Calculated properties

ZrNbO4 (I41md), (110) surface, 9.6 Å film; DFT (r2SCAN); mean nearest-neighbour (NN) spacing 1.956 Å; height difference between the highest and lowest nuclei in the film 9.303 Å; minimum nearest-neighbour distance 1.864 Å
In₅P₃As₂ (C2, monoclinic), (100) slab, t_film = 14.1 Å; DFT (r2SCAN); mean nearest-neighbour (NN) spacing 2.569 Å; height difference between the highest and lowest nuclei in the film 14.05 Å; minimum nearest-neighbour distance 2.395 Å
CuTa2O6 (P-1), (001) surface, 11.9 Å film; hybrid DFT (HSE06) (remark: not the ground state); mean nearest-neighbour (NN) spacing 1.857 Å; height difference between the highest and lowest nuclei in the film 11.73 Å; minimum nearest-neighbour distance 1.775 Å
LaTiGe (P4/nmm, tetragonal), (100) slab, t_film = 10.3 Å; DFT (PBEsol); mean nearest-neighbour (NN) spacing 2.765 Å; height difference between the highest and lowest nuclei in the film 8.427 Å; minimum nearest-neighbour distance 2.566 Å
PbAl2TiO6 (C2/c), (001) surface, 5.5 Å film; hybrid DFT (HSE06); mean nearest-neighbour (NN) spacing 1.837 Å; height difference between the highest and lowest nuclei in the film 4.114 Å; minimum nearest-neighbour distance 1.727 Å
Mg₃La₂Pd₂, film with its surfaces parallel to the (100) planes, slab thickness of about 14 Å, indexed in the ordered cell, La atoms nearest the surface replaced with Ce; DFT (PBEsol); mean nearest-neighbour (NN) spacing 2.775 Å; height difference Δz between the highest and lowest atoms 12.46 Å; distance from a substituted site to the nearest host atom in the film 2.803 Å
KAuCl₄ (P2₁/c, monoclinic), (001) slab, t_film = 6.0 Å; DFT (r2SCAN); mean nearest-neighbour (NN) spacing 2.432 Å; height difference between the highest and lowest nuclei in the film 3.980 Å; minimum nearest-neighbour distance 2.298 Å
AuCu₄ (I4/m, tetragonal), (110) slab, t_film = 8.3 Å; DFT (r2SCAN); mean nearest-neighbour (NN) spacing 2.496 Å; height difference between the highest and lowest nuclei in the film 7.111 Å; minimum nearest-neighbour distance 2.456 Å
HfZr2TiN4 (P-6m2), (11-20) surface, 4.6 Å film; DFT (r2SCAN); mean nearest-neighbour (NN) spacing 2.058 Å; height difference between the highest and lowest nuclei in the film 3.042 Å; minimum nearest-neighbour distance 1.936 Å
La₂Sb (Pnma, orthorhombic), (001) slab, t_film = 5.2 Å; DFT (r2SCAN); mean nearest-neighbour (NN) spacing 3.265 Å; height difference between the highest and lowest nuclei in the film 3.763 Å; minimum nearest-neighbour distance 3.216 Å
LaIrNi₂ (R3m, rhombohedral), (112̄0) slab, t_film = 6.3 Å; DFT (r2SCAN); mean nearest-neighbour (NN) spacing 2.451 Å; height difference between the highest and lowest nuclei in the film 4.454 Å; minimum nearest-neighbour distance 2.375 Å
BaTiO3 (C2/m), (001) surface, 6.0 Å film; hybrid DFT (HSE06); mean nearest-neighbour (NN) spacing 1.971 Å; height difference between the highest and lowest nuclei in the film 4.761 Å; minimum nearest-neighbour distance 1.694 Å
Cs₂IrOCl₅ (Cmcm, orthorhombic), (001) slab, t_film = 12.9 Å; hybrid DFT (HSE06); mean nearest-neighbour (NN) spacing 2.487 Å; height difference between the highest and lowest nuclei in the film 11.99 Å; minimum nearest-neighbour distance 1.761 Å
Fe₄Zn₃, film with its surfaces parallel to the (001) planes, around 10 Å thick, {100} surface in the parent cubic setting, substitutional Hg on the outermost Zn sites; DFT (PBEsol); mean nearest-neighbour (NN) spacing 2.514 Å; height difference Δz between the highest and lowest atoms 9.162 Å; distance from a substituted site to the nearest host atom in the film 2.784 Å
Y₄AuCu₂Zn (R3̄m, rhombohedral), (101̄0) slab, t_film = 4.3 Å; DFT (r2SCAN); mean nearest-neighbour (NN) spacing 2.805 Å; height difference between the highest and lowest nuclei in the film 3.043 Å; minimum nearest-neighbour distance 2.664 Å
Be₆NiZn (R3̄m, rhombohedral), (112̄0) slab, t_film = 9.2 Å; DFT (r2SCAN); mean nearest-neighbour (NN) spacing 2.195 Å; height difference between the highest and lowest nuclei in the film 8.255 Å; minimum nearest-neighbour distance 2.154 Å
NaInSi₂O₆ pyroxene, (001) slab, t_film = 5.1 Å; hybrid DFT (HSE06); mean nearest-neighbour (NN) spacing 1.714 Å; height difference between the highest and lowest nuclei in the film 4.997 Å; minimum nearest-neighbour distance 1.555 Å
Sr₂InSn (Fm3̄m, cubic), (110) slab, t_film = 5.6 Å; DFT (r2SCAN); mean nearest-neighbour (NN) spacing 3.420 Å; height difference between the highest and lowest nuclei in the film 3.330 Å; minimum nearest-neighbour distance 3.403 Å
Pd2AuBi, (110) film, about 9 Å thick, with Ag for the outermost Au; DFT (PBEsol); mean nearest-neighbour (NN) spacing 2.774 Å; height difference Δz between the highest and lowest atoms 7.498 Å; distance from a substituted site to the nearest host atom in the film 2.790 Å
FeCo₃Ge (Cmcm, orthorhombic), (010) slab, t_film = 14.1 Å; DFT (PBEsol); mean nearest-neighbour (NN) spacing 2.371 Å; height difference between the highest and lowest nuclei in the film 12.49 Å; minimum nearest-neighbour distance 2.325 Å
Nb₅Pd₄Au (P4/mmm, tetragonal), (110) slab, t_film = 3.9 Å; DFT (r2SCAN); mean nearest-neighbour (NN) spacing 2.672 Å; height difference between the highest and lowest nuclei in the film 1.991 Å; minimum nearest-neighbour distance 2.643 Å
TiHfCN (P4/mmm, tetragonal), (110) slab, t_film = 4.4 Å; DFT (r2SCAN); mean nearest-neighbour (NN) spacing 2.128 Å; height difference between the highest and lowest nuclei in the film 2.383 Å; minimum nearest-neighbour distance 2.115 Å
Ga₄AlN₃P₂ (C2, monoclinic), (100) slab, t_film = 15.4 Å; DFT (PBEsol); mean nearest-neighbour (NN) spacing 2.010 Å; height difference between the highest and lowest nuclei in the film 15.29 Å; minimum nearest-neighbour distance 1.848 Å
RhCoNiAl₃ (P4mm, tetragonal), (110) slab, t_film = 4.1 Å; DFT (PBEsol); mean nearest-neighbour (NN) spacing 2.453 Å; height difference between the highest and lowest nuclei in the film 2.237 Å; minimum nearest-neighbour distance 2.428 Å